First-principles data

tetragonal barium vanadium nickel phosphide (BaVNiP$_2$) (space group I$\bar{4}$m2)
functional: hybrid DFT (HSE06)
remark: doubtful: it includes the strain energy of another functional's geometry
ΔE$_f$: -1.05 eV per atom

tetragonal intermetallic CoNi$_5$Al (space group I4mm)
functional: DFT-PBEsol
ΔE$_f$: -0.14 eV per atom

SrPbZnSb2 (space group Cmc21)
functional: PET-MAD-S 1.6 (machine-learned potential)
ΔE$_f$: -0.53 eV per atom

orthorhombic intermetallic IrCo$_6$Ni$_5$ (space group Cmmm)
functional: DFT-PBEsol
ΔE$_f$: 0.02 eV per atom

Ba2ZrTiO6 (space group P4/mmm)
functional: DFT-PBEsol
ΔE$_f$: -3.33 eV per atom

Y4Ir3Au (space group P4/mmm)
functional: rSCAN
remark: doubtful: it includes the strain energy of another functional's geometry
ΔE$_f$: -0.93 eV per atom

monoclinic intermetallic FeCoPd$_4$Cu$_{10}$ (space group C2/m)
functional: DFT (r2SCAN)
ΔE$_f$: 0.05 eV per atom

In4Ga2P3As3 (space group P3m1)
functional: DFT (r2SCAN)
ΔE$_f$: -0.38 eV per atom

Li2PbGeSe4 (space group I-42m)
functional: PET-OMat-S (machine-learned potential)
ΔE$_f$: -0.74 eV per atom

rhombohedral In$_7$N$_2$P$_2$Sb$_3$ (space group R3m)
functional: DFT-PBEsol
ΔE$_f$: 0.15 eV per atom

trigonal zirconium platinum sulfide (Zr$_2$PtS$_6$) (space group P$\bar{3}$m1)
functional: RPA@r2SCAN
ΔE$_f$: -1.37 eV per atom

orthorhombic vanadium molybdenum boride (VMo$_3$B$_4$) (space group Cmc2$_1$), Cmc21 order with 50% unlike pairs
functional: PET-OMAD-S (machine-learned potential)
ΔE$_f$: -0.64 eV per atom